Computed values

trigonal V2N [P-31m, no. 162], Ag hopping between interstitial positions; r2SCAN; Bader charge of Ag (in the lowest state): -1.10 e; magnetic moment of Ag (in the lowest state): 0 μB; relaxation volume (in the lowest state): 21.3 Å³; shortest Ag-V distance (in the lowest state): 2.30 Å
interstitial Ag in amorphous Ga2O3, charge +1 e, most stable site in each amorphous cell, cell-averaged; r2SCAN (remark: a learned potential made the glass); Bader charge of Ag: 0.66 e; net spin moment: 0.0 μB
orthorhombic Mo2C [Pbcn, no. 60], Mo-site Ag; r2SCAN; Bader charge of Ag: 0.05 e; magnetic moment of Ag: 0 μB; relaxation volume: 2.7 Å³; shortest Ag-C distance: 2.21 Å; shortest Ag-Mo distance: 2.84 Å
Ag dissolved interstitially in a-SiCN:H with 39% H, charge +2 e, most stable site in each amorphous cell, cell-averaged; r2SCAN (remark: the glass is a bond-switching model; charge or spin leaves the guest in some cells); Bader charge of Ag: 0.58 e; net spin moment: 1 μB
interstitial Ag in amorphous Si4O5N2, charge 0 e, most stable site in each amorphous cell, cell-averaged; r2SCAN (remark: a learned potential made the glass; charge or spin leaves the guest in some cells); Bader charge of Ag: 0.49 e; net spin moment: 1 μB
an extra Ag atom in amorphous SiOCN with 11% H, charge +1, mean over cells; r2SCAN (remark: the glass is a bond-switching model); Bader charge of Ag (at the transition state of migration): 0.70 e; net spin moment (at the transition state of migration): 0.0 μB; distance from Ag to its nearest atom (at the transition state of migration): 2.31 Å; strain energy of the glass (at the transition state of migration): 0.49 eV
silver in place of an molybdenum atom in amorphous Mo2C, averaged over sites; r2SCAN (remark: a learned potential made the glass); Bader charge of Ag: -0.31 e; Bader volume of Ag: 15.8 Å³; magnetic moment of Ag: 0 μB; distance from Ag to its nearest atom: 2.35 Å